Simulation summary

At the r2SCAN, from the Fermi surface level, tetragonal TiGaAl₂ in I4/mmm, tetragonal shows a mean plasma energy ħω_p of 4.62 eV. According to r2SCAN, from the Fermi surface, orthorhombic HfVMo in Imma, orthorhombic has a mean plasma energy ħω_p of 4.08 eV. According to r2SCAN, from the Fermi surface, orthorhombic Ca₂Si₃ in Cmcm, orthorhombic has a mean plasma energy ħω_p of 3.60 eV. According to r2SCAN, from the Fermi surface, orthorhombic ruthenium diboride (RuB₂) in Pmmn, orthorhombic has a mean plasma energy ħω_p of 3.65 eV. At the r2SCAN, from the Fermi surface level, rhombohedral Ti₃Co₄Zn in R-3m, rhombohedral shows a mean plasma energy ħω_p of 3.27 eV. According to r2SCAN, from the Fermi surface, LaRu2Al10 in Cmcm has a mean plasma energy ħω_p of 2.21 eV. According to r2SCAN+rVV10, from the Fermi surface, tetragonal Li₄In₄Sn in I4/mmm, tetragonal has a mean plasma energy ħω_p of 5.99 eV. According to r2SCAN, from the Fermi surface, cubic ordered Hf₀.₂₅Zr₀.₇₅N in Pm-3m, cubic has a mean plasma energy ħω_p of 8.80 eV. At the r2SCAN, from the Fermi surface level, orthorhombic Y₃ZrN₄ in Cmmm, orthorhombic shows a mean plasma energy ħω_p of 4.87 eV. According to r2SCAN, from the Fermi surface, orthorhombic Sr₃Au in Cmcm, orthorhombic has a mean plasma energy ħω_p of 2.99 eV. At the r2SCAN+rVV10, from the Fermi surface level, tetragonal SrInBi in P4/nmm, tetragonal shows a mean plasma energy ħω_p of 2.95 eV. At the r2SCAN, from the Fermi surface level, orthorhombic MgHf₂N₃ in Immm, orthorhombic shows a mean plasma energy ħω_p of 5.33 eV. At the r2SCAN, from the Fermi surface level, orthorhombic SrPd in Cmcm, orthorhombic shows a mean plasma energy ħω_p of 1.96 eV. According to r2SCAN+rVV10, from the Fermi surface, orthorhombic MgPd₂Si in Cmcm, orthorhombic has a mean plasma energy ħω_p of 4.83 eV. According to r2SCAN, from the Fermi surface, Sr4CaGe3 in I4/mcm has a mean plasma energy ħω_p of 0.46 eV. According to r2SCAN, from the Fermi surface, hexagonal BaAuP in P6₃/mmc, hexagonal has a mean plasma energy ħω_p of 1.05 eV.